First-principles data

Calculations on inverse spinel cadmium stannate (P4122) with r2SCAN meta-GGA yield a density of 6.92 g/cm³, an energy above competing phases of -11 meV/atom and a cohesive energy of 3.91 eV/atom.

Calculations on Cu6TaO8Cl (Fm-3m) with r2SCAN+U+rVV10 yield a volume of 11.8 Å³/atom.